Simulation summary

compound, system, theory, remark, Fermi contact term for ⁶⁹Ga [MHz], axial hyperfine coupling constant b of ⁶⁹Ga (with A∥ = a + 2b) [MHz]
GaN (gallium nitride), "Ni substituting for Ga, charge -1, spin 1, about C1 symmetry, nucleus: Ga with 4 N at 1.90 to 1.96 Å, 3.21 Å from the atom with the most spin", PBEsol on HSE06 geometries, the isotropic part lacks core polarization, -15.4, 0.62
beta-gallium oxide, "C substituting for O complexed with F substituting for O, charge 0, spin 1/2, on the O site with 3 Ga at a mean 1.91 Å and the O site with 3 Ga at a mean 1.87 Å, about C1 symmetry, nucleus: Ga with 1 C at 1.87 Å and 3 O at 1.87 to 1.90 Å, 1.87 Å from the atom with the most spin", PBEsol on HSE06 geometries, this charge is never the stable one; the isotropic part lacks core polarization, -168, 6.65